2H-Ag by SCC-DFTB (tight binding) → electronic DOS in a window of about ±0.2 eV centered on the Fermi energy 0.354 states/eV per atom, average Fermi velocity 10.75 10⁵ m/s, E − E_fcc -1.26 meV per atom
MnGe4Se2Te3 [I4mm], +2% uniaxial strain along [001], other dimensions held by DFT (PBE) (remark: doubtful) → electronic DOS in a window of about ±0.2 eV centered on the Fermi energy 0.082 states/eV per atom, spin polarization near the Fermi level 16.96 %, largest local magnetic moment (spin contribution) 4.250 μB, elastic strain energy 1.930 meV per atom
CsAgF3 perovskite [I4/mcm, No. 140], (001) in-plane biaxial strain of +4.5% by DFT (PBEsol) → electronic DOS in a window of about ±0.2 eV centered on the Fermi energy 0.195 states/eV per atom
SnTe [Fm-3m], on the lattice of GeTe by DFT (PBE) (remark: doubtful) → electronic DOS in a window of about ±0.2 eV centered on the Fermi energy 0.112 states/eV per atom